Calculated properties

crystal; space group; case; functional; remark; result
PbBi2ZrO6; R3; -; PBEsol; -; heat of formation -1.87 eV atom⁻¹
LaYAl2O6; Pmma, No. 51; Pmma configuration, 33% heteroatomic pairs; HSE06; doubtful: it includes the strain energy of another functional's geometry; energy relative to the ordered Imm2 structure 0.838 meV/atom
NaKMg2BiSb; Aem2, No. 39; -; optPBE-vdW; -; conduction-band effective mass 0.08 m_e
Hf2PdAs4; P-4m2; -; PBEsol; -; heat of formation -0.73 eV atom⁻¹
AuSi4Sb2; C2/m, No. 12; -; HISS; -; average DOS within approximately ±0.2 eV of the Fermi level 0.219 states/eV per atom
ScMoN2; R-3m, No. 166; -; PET-OMAD-S (machine-learned potential); -; heat of formation -1.32 eV atom⁻¹
Ga4B3As7; R3m, No. 160; -1% isotropic strain within the (0001) plane; PBEsol; -; atomic volume 18.4 Å3/atom
CV2; P-3m1, No. 164; -; v2-sregTM; -; ⟨vF⟩ 2.268 10⁵ m/s
Zr2Ta3Cr; R-3m, No. 166; -1.2% [1-100] uniaxial strain; PBEsol; -; "R(589 nm) 61.99 %; refractive index at a wavelength of 589 nm 4.051; extinction coefficient κ (λ = 589 nm) 4.138; refractive index at a wavelength of 193 nm 1.399; extinction coefficient κ (λ = 193 nm) 2.730"
Fe5Al2; R-3m, No. 166; -; PBEsol; -; heat of formation -0.22 eV atom⁻¹
C14H12O8S4; P-1; +3.6% uniaxial strain along [100]; GW (G₀W₀@r2SCAN); -; theoretical minimum direct band gap 3.048 eV
WCoNi6; Fmmm, No. 69; -; EAM (force field); -; bulk modulus 191 GPa
BaMn2F6; P-31m, No. 162; -; DSH; -; theoretical VBM–CBM gap 8.64 eV
LuCuO3; Pm-3m, No. 221; cell parameters taken from LaCuO3; SevenNet-0 (machine-learned potential); -; "polycrystalline longitudinal sound velocity 5.175 km/s; polycrystalline transverse sound velocity 2.819 km/s; θD from the mean sound velocity 413.4 K"
Y3FeGa5; P-62m, No. 189; -; LDA; -; "average DOS within approximately ±0.2 eV of the Fermi level 0.671 states/eV per atom; maximum atom-resolved spin moment 0.000 Bohr magnetons"
ZrTa2Se4Te2; P3m1, No. 156; cell parameters taken from ZrPt2Se4Te2; r2SCAN+rVV10; -; "avg. NN distance rNN 2.686 angstrom; average Ta-site bond length (6 nearest neighbors) 2.679 angstrom"
CH6BF4N3; R3m, No. 160; at p = 6 GPa; HSE06+D3; -; conduction-band effective mass 1.84 m_e
Li8Ge; I4/mmm, No. 139; -; HSE06; doubtful: it includes the strain energy of another functional's geometry; heat of formation -0.14 eV atom⁻¹
SiGe3N4O2; P1; -; G0W0+BSE; -; n_BSE(589 nm) 1.910
MgNa2SnS4; I-4; on the lattice of MgNa2SnSe4; PET-OMat-S (machine-learned potential); doubtful: it relaxed to a cell whose proportions differ from the given one's by over 8%; "shear modulus (VRH average) 11.95 GPa; E_Hill 28.44 GPa; c11 32.49 GPa; c12 5.09 GPa; c13 10.75 GPa; c33 20.41 GPa"
In4AlN5; Cm, No. 8; -; HSE06; -; theoretical minimum direct band gap 1.160 eV
SnSbSe2; P21/m; -; PBEsol; -; atomic volume 26.5 Å3/atom
NbVPd10; C2/m; -; PBEsol; -; heat of formation -0.29 eV atom⁻¹
BaLaNO; R3m; -1.6% biaxial strain in the (0001) plane; MACE-MPA-0 (machine-learned potential); -; "strain energy per atom 5.705 meV/atom; mean in-plane stress σ∥ (positive = tensile) -2.921 GPa"